Computed values

amorphous Hf2Si2O5N2, reaction Hf-O + HBr → Hf-Br + H-O of one molecule with one Hf-O bond, at one 2.09 Å bond picked as typical, with the attacked Hf bonded to 5 O and 2 N, and the leaving O to 3 Hf at angles of 99° and 132° to the bond by r2SCAN+rVV10 (remark: a learned potential made the glass) => calculated gap of the cell at Γ (before the molecule comes) 3.65 eV